Computed values

Task: estimate the r2SCAN meta-GGA result for cubic AcH2 in Fm-3m, cubic.
Answer: magnetization M 0.0 μB per atom

Q: What does r2SCAN meta-GGA give for TmTl in Pm-3m (remark: 4f moments left out)?
A: The magnetization M is 0.0 μB per atom.